First-principles data

Formula, System, Functional, Remark, Thermochemical reaction threshold ΔE(0 K) [eV]
gas-phase dissociative ionization e⁻ + TeCl(OMe) → TeCl + OCH3⁺ (rearranged) + 2 e⁻, -, CCSD(T)//ωB97X-D3(BJ), not checked against measurements, 9.44
gas-phase dissociative ionization e⁻ + SiMe(OSiH3) → Si(OSiH3)⁺ + CH3 + 2 e⁻, -, B2GP-PLYP-D3(BJ)//ωB97X-D3(BJ), not checked against measurements, 9.25
Cl-loss channel forming VCl⁻ in DEA to gaseous VCl₂, -, PBE0-D3(BJ)//ωB97X-D3(BJ), not checked against measurements, 3.76
gas-phase dissociative electron attachment e⁻ + Mg(OH)(OiPr) → Mg(OH) + OiPr⁻, -, CCSD(T)//ωB97X-D3(BJ), not checked against measurements, 2.42
the gas-phase ion-pair formation e⁻ + ZrCl3(SMe) → ZrCl2(SMe)⁺ + Cl⁻ + e⁻, -, B2GP-PLYP-D3(BJ)//ωB97X-D3(BJ), not checked against measurements, 8.71
gas-phase dissociative ionization e⁻ + NHEt → C2H5 + NH⁺ + 2 e⁻, parent molecule: ethylaminyl radical, CCSD(T)//ωB97X-D3(BJ), not checked against measurements; a ground state's spin is unsure; spin-contaminated, 16.78
the gas-phase dissociative electron attachment e⁻ + AsH2(OtBu) → AsH(OtBu)⁻ + H, -, CCSD(T)//ωB97X-D3(BJ), not checked against measurements, 1.85
gas-phase dissociative ionization e⁻ + HfCp(NMe2)2 → HfCp(NMe2)⁺ (rearranged) + NMe2 + 2 e⁻, -, r²SCAN-D4//ωB97X-D3(BJ), not checked against measurements, 9.24
the gas-phase dissociative electron attachment e⁻ + Se(SH) → Se⁻ + SH, -, CCSD(T)//ωB97X-D3(BJ), not checked against measurements, 0.64
the gas-phase dissociative electron attachment e⁻ + SnMe3(OiPr) → SnMe3⁻ + OiPr, -, B2GP-PLYP-D3(BJ)//ωB97X-D3(BJ), not checked against measurements, 2.07
gas-phase dissociative ionization e⁻ + GaMe2(NH2) → GaMe2 + NH2⁺ + 2 e⁻, -, B2GP-PLYP-D3(BJ)//ωB97X-D3(BJ), not checked against measurements, 15.07
SH⁻ + V(SH)₂ fragmentation channel in DEA to gaseous V(SH)₃, -, B2GP-PLYP-D3(BJ)//ωB97X-D3(BJ), not checked against measurements, 0.70
gas-phase dissociative electron attachment e⁻ + Ti(OEt) → Ti⁻ + OEt, -, r²SCAN-D4//ωB97X-D3(BJ), not checked against measurements; a ground state's spin is unsure; a structure keeps a stray imaginary mode, 3.68
the gas-phase ion-pair formation e⁻ + SnH2(CO) → SnH2⁻ + CO⁺ + e⁻, -, r²SCAN-D4//ωB97X-D3(BJ), not checked against measurements, 13.11
process GeH₂(NH₂)(g) + e⁻ → GeH(NH₂)(g) + H⁺(g) + 2e⁻, -, PBE0-D3(BJ)//ωB97X-D3(BJ), not checked against measurements, 15.36
capture of a free electron by vapor-phase Fe(CO)₂ with dissociation to Fe(CO)⁻ + CO, -, r²SCAN-D4//ωB97X-D3(BJ), not checked against measurements, 0.64
Br⁻ + MgBr⁺ ion-pair channel of gas-phase MgBr₂ under electron impact, -, PBE0-D3(BJ)//ωB97X-D3(BJ), not checked against measurements, 8.45
PCl + F⁻ channel of DEA to gaseous PFCl, -, ωB97M-V//ωB97X-D3(BJ), not checked against measurements, 1.59
gas-phase dissociative ionization e⁻ + Ru(EtCp)Et(CO)2 → RuEt(CO)2⁺ + EtCp + 2 e⁻, -, r²SCAN-D4//ωB97X-D3(BJ), not checked against measurements, 10.66
gas-phase dissociative ionization e⁻ + As(tBu)Cl2 → As(tBu)Cl + Cl⁺ + 2 e⁻, -, ωB97M-V//ωB97X-D3(BJ), not checked against measurements, 16.35
the gas-phase dissociative electron attachment e⁻ + SiBr2I → SiBrI + Br⁻, -, B2GP-PLYP-D3(BJ)//ωB97X-D3(BJ), not checked against measurements, -0.97
NCO⁻ + SiF₃ fragmentation channel in DEA to gaseous SiF₃(NCO), -, CCSD(T)//ωB97X-D3(BJ), not checked against measurements, 1.95
F⁻ + MnO⁺ ion-pair channel of gas-phase MnOF under electron impact, -, ωB97M-V//ωB97X-D3(BJ), not checked against measurements; spin-contaminated, 10.09
SbO(OH) + O⁻ channel of DEA to gaseous SbO₂(OH), -, r²SCAN-D4//ωB97X-D3(BJ), not checked against measurements, 0.86
the gas-phase dissociative ionization e⁻ + SbHBr2 → SbHBr⁺ + Br + 2 e⁻, -, B2GP-PLYP-D3(BJ)//ωB97X-D3(BJ), not checked against measurements, 10.99
gas-phase dissociative electron attachment e⁻ + PdCpF → PdCp⁻ (rearranged) + F, -, B2GP-PLYP-D3(BJ)//ωB97X-D3(BJ), not checked against measurements; a ground state's spin is unsure, 2.19
the gas-phase dissociative electron attachment e⁻ + V(O)H3 → V(O)H2⁻ + H, -, B2GP-PLYP-D3(BJ)//ωB97X-D3(BJ), not checked against measurements, 0.60
the gas-phase dissociative ionization e⁻ + SiOClBr → SiOCl + Br⁺ + 2 e⁻, -, B2GP-PLYP-D3(BJ)//ωB97X-D3(BJ), not checked against measurements, 15.24
gas-phase dissociative ionization e⁻ + Ni(MeCp)(OH) → Ni(MeCp)⁺ + OH + 2 e⁻, -, r²SCAN-D4//ωB97X-D3(BJ), not checked against measurements; a ground state's spin is unsure, 10.78
process ZrOCl(g) + e⁻ → ZrO(g) + Cl⁺(g) + 2e⁻, -, PBE0-D3(BJ)//ωB97X-D3(BJ), not checked against measurements; a ground state's spin is unsure, 17.86
MoFCl + F⁻ channel of DEA to gaseous MoF₂Cl, -, r²SCAN-D4//ωB97X-D3(BJ), not checked against measurements, 2.10
the gas-phase dissociative ionization e⁻ + ZnMe(SiH3) → Zn(SiH3)⁺ + CH3 + 2 e⁻, -, PBE0-D3(BJ)//ωB97X-D3(BJ), not checked against measurements, 9.81